Ca7BiSi8Te8O48 in P312
functional: r2SCANh
volume: 11.8 Å³ per atom

Ir7 N16 W1 in P1, (001) facet
functional: r²SCAN
surface energy: 1.82 J/m²

HfZr2N2 in P-3m1
functional: r2SCAN+rVV10
bulk modulus: 201 GPa

Li24 Nb7 O28 Ru1 in P1
functional: HSEsol
remark: the magnetic order is undecided
largest atomic moment: 0.22 μB
magnetisation: 0.02 T

Bi1 S3 Sc1 in R3c
functional: the study of doping limits (r2SCAN+rVV10, against HSE06's band edges)
n-type doping limit below the conduction-band bottom: 0.84 eV
p-type doping limit above the valence-band top: 0.23 eV

Hg3 Mg4 P16 Pb1 Si8 in I-4
functional: r2SCANh
magnetic moment: 0.00 μB per atom

quartz (SiO2) in P3121
functional: r²SCAN
density: 2.63 g/cm³
energy above competing phases: -390 meV/atom
cohesive energy: 6.47 eV/atom
measured: density 2.65 g/cm³ (β-quartz (low-temperature form, trigonal), 293 K), cohesive energy 6.3861 eV per atom (α-quartz, 0 K)

olivine Mn2GeO4
functional: r²SCAN
shear modulus: 44 GPa
Young's modulus: 118 GPa

Ca4 Ge1 N4 in P21/c, Ag_i
functional: the study of a defect (r2SCAN, against HSE06's band edges, with one trapped carrier's self-interaction removed)
defect's formation energy in mid-gap, under the growth that favours it: 2.31 eV
mid-gap cost of interstitial Ag from its element: 2.30 eV

Be1 Cd3 S4 in I-42m
functional: HSE
complexity factor of the holes in HSE06: 1.1
hole mass in HSE06, in the lightest direction: 0.95 mₑ
hole mass in HSE06, in the heaviest direction: 0.99 mₑ
least vertical distance from the holes' band to the next, near its edge, in HSE06: 0.04 eV
assured complexity factor of the holes in HSE06: 1.1
assured density-of-states mass of the holes in HSE06: 1.02 mₑ

Bi2GeSe4 in R3m, Ge on Bi's site
functional: a hydrogen-like model (on r2SCAN+rVV10's band mass)
remark: a hydrogen-like estimate
defect's acceptor level by HSE06, above the valence-band top: 0.00 eV

Cd4Te3S in Pmm2, (010) surface
functional: r2SCAN+rVV10
surface energy: 0.39 J/m²

BaCuScTe3 in Cmcm, (011) surface
functional: r2SCAN+rVV10
surface energy: 0.51 J/m²

Sn1 Te2 Tl1 in P-3m1, (0001) facet
functional: r2SCAN+rVV10
surface energy: 0.30 J/m²

Ho2Ir3Ga9 in Cmcm
functional: r²SCAN
bulk modulus: 143 GPa

Al4 Au1 Ge2 Sr1 in R-3m
functional: r²SCAN
formation energy: -0.49 eV per atom